HSE06 hybrid DFT predicts that the Ga–N complex (Ga(In)–N(O)) in bixbyite In₂O₃ (charge 0, spin 1/2, on the In site with 6 O at a mean 2.19 Å, about C1 symmetry, nucleus: O with 3 In at 2.10 to 2.20 Å and 1 Ga at 2.25 Å, 2.69 Å from the atom with the most spin) has a local p-channel spin population (PAW-sphere projection) of 0.063 electrons.
ωB97M-V/SMD//B3LYP-D4 with no outer waters gives [SiO₂(C₉H₆NO)(OH)]2- (solvent: water) (tetrahedral, singlet, ligand bound by 1 phenolic O; ligand, in any protonation state: 8-hydroxyquinolinate) a Wiberg bond order between Si and the ligand's phenolic O of 0.51, a Si–oxo Wiberg bond index of 1.02 and a Wiberg index for the silicon–hydroxide bond of 0.62.
r2SCAN meta-GGA gives the bound Cl–vacancy pair, with the vacancy on the Ti site, in Ru1 Ti1 [Pm-3m] (Cl coordination: 8 Ru + 5 Ti) (remark: not checked against measurements) a binding energy Eb between the vacancy and the Cl interstitial (zero-point vibrations omitted, positive if binding is favourable) of 4.21 eV and an interstitial Cl–vacancy binding energy including zero-point energy (positive = attractive) of 4.26 eV.
HSE06 hybrid DFT predicts that Hf-site Mn (Mn(Hf)) in ordered Hf₀.₅Zr₀.₅O₂ [Pc] (polar o-phase, layer-ordered Hf/Zr (alternating (001) planes), q = +1, S = 2 state, quasi-C1 symmetry) (remark: a state with opposed spins is lower; the ground state is unsure) has a total hafnium spin population of 0.00 electrons, a total manganese spin population of 2.98 electrons, a total oxygen spin population of 1.01 electrons and a total zirconium spin population of 0.01 electrons.
r²SCAN+rVV10 gives Sn-substituted Pbca Hf₀.₅Zr₀.₅O₂ (antipolar orthorhombic), Sn/(all cations) = 6.25% (epitaxial constraint: polar phase (111), biaxial strain -2%, orientation of lowest energy for this phase, 1 SQS, Hf₁₅Zr₁₅Sn₂O₆₄) an effective coordination of Sn atoms of 6.8, an average bond distance of Sn to its bonded neighbors of 2.113 Å, an effective coordination of Hf atoms of 6.8, an average bond distance of Hf to its bonded neighbors of 2.123 Å, an effective coordination of Zr atoms of 6.8 and an average bond distance of Zr to its bonded neighbors of 2.134 Å.
HSE06 hybrid DFT gives Ge-site Ru (Ru(Ge)) in ordered GeSe₀.₂₅S₀.₇₅ [P-1] (chemically ordered alloy, 2i site, 3 S neighbors, mean bond length 2.44 Å) (remark: a charge may not be stable) a ZPL for capture of a valence-band hole (initial charge state -1) of 1.17 eV, a dFC (hole capture, initial charge state -1) of 0.46 eV, a mean phonon energy of the q → q + 1 hole-capture transition with q = -1 of 20 meV, a lower limit of the Huang-Rhys parameter for hole capture at q = -1 of 23.0, a crossing-point barrier for nonradiative multiphonon hole capture by the center in charge state -1 of 0.27 eV and a free-to-bound emission peak (radiative hole capture, initial q = -1) of 0.71 eV.
RPBE//rev-vdW-DF2 gives the reaction RhCl₃* + Si* → RhCl₂* + SiCl* on Rh(111) precovered with 9.9 Si per nm² (supercell area of 1.01 nm²) (remark: the clean surface's value is doubtful) a change in transition-state energy from the clean surface, with both energies relative to the gas of -0.89 eV.
DFT (PBEsol) gives In at the (11-21)[1-100] symmetric tilt grain boundary of hcp Ru (1 solute atom per 0.84 nm²) (remark: only its sign in r2SCAN was checked against measurements) a Rice-Wang ΔW_sep per solute, most favorable free-surface site on either side of the fracture (< 0 embrittling) of -2.58 eV.
HSE06//r²SCAN+rVV10 gives the reaction O(surface) + Cl2(g) → 2 Cl(surface) + 1/2 O2(g) on initially bare Cu₂O(111) after substitution of 4.8 O per nm², each by 2 Cl (1.24 nm² supercell) (remark: not checked against measurements; a rebuilt layer, which a real surface needn't reach) an avg. reaction energy, zero to current coverage of -1.67 eV.
HSE06 hybrid DFT predicts that the oxygen vacancy (V_O) close to the interface of indium-terminated InAs(001) with Al₂O₃ (3.2 Å into the amorphous Al2O3 from interface 2, the lower cation-terminated (001) face of InAs against Al2O3, at a site bonded to 3 Al) (remark: one site in one model; shallow levels aren't counted; includes a wider rearrangement of the stack; a nearby site is lower; a lower state of another sort isn't counted; a lower structure may be missing) has a defect charge q stable over the whole InAs bandgap of 2 e.
PBEsol ΔSCF on r²SCAN+rVV10 geometries gives a C atom (in a molecule with no bond to the surface; bonded to 2 H, O and C; one of 4 alike) of intact adsorbed Si(OEt)4 on (0001) surface of β-Si₃N₄ with NH₂ and NH coverages of 6.0 and 6.0 nm⁻² (areal coverage of 0.67 per square nanometer) (remark: its lab check passed, but had no case like this) an EB(C 1s) (adsorbate-free surface E_vac = 0, calibrated to one experimental line) of 290.96 eV.
RPBE//r²SCAN+rVV10 gives the removal of one surface atom as H2O(g) on rearranged form of α-cristobalite SiO2(101) with NH2, after adsorbing 4.9 HF per nm² (1.63 nm² cell) (remark: not checked against measurements; an upper bound; the surface is metastable, as it has a lower form) a removal energy at the easiest site found, with any ligands taken from the surface of 3.73 eV.
binary-encounter-Bethe (BEB) theory on G0W0 levels//ωB97X-D3(BJ) predicts that gaseous SnH3(SiH3) (name: trihydrido(silyl)tin) (remark: not checked against measurements) has an electron kinetic energy at the ionisation cross-section peak (E_peak) of 56 eV.
HSE06 on r²SCAN geometries predicts that F2 Sr1 [Fm-3m] (CaF2 prototype, tensile axis ∥ [110], all other σij = 0) (remark: past the first instability in r2SCAN; on a coarse k-mesh that may miss the band edges) has a band-gap energy at the highest point of the r2SCAN stress–strain curve of 7.85 eV.
r²SCAN ΔSCF on HSE06 geometries predicts that an O atom (bonded to 3 Hf at 2.04 to 2.13 Å; 2.7 Å from the defect's centre; 1.7 Å into the amorphous HfO2 from the interface) at an O vacancy with added H (charge +3; 2.7 Å into the amorphous HfO2 from the interface) in a stack of HfO₂ on InGaZnO₄ (both amorphous) (remark: atoms' shifts narrowly missed their lab check; one small model of the interface; includes a wider rearrangement of the stack; atoms move off their sites; the passivant doesn't stay bonded at the defect) has an O 1s XPS peak shift toward higher binding energy from the average position inside the amorphous HfO₂ before the defect is introduced of 0.87 eV.
transition-state theory on RPBE//r²SCAN+rVV10 gives the etch step (*Ge)GeF3 → *GeF + GeF2(g) (GeF2 leaving; once the site has reacted with 2 HF) on hydrogen-passivated Ge(100)-2×1 surface with one hydrogen atom on each dimer atom (cell area 1.28 nm²) (remark: r2SCAN+rVV10 missed its lab check on barriers) a log (base 10) of the elementary rate constant for barrier crossing, in 1/s, at a temperature of 25 °C of 1.8, a log (base 10) of the elementary rate constant for barrier crossing, in 1/s, at a temperature of 250 °C of 6.9 and a log (base 10) of the elementary rate constant for barrier crossing, in 1/s, at a temperature of 600 °C of 9.5.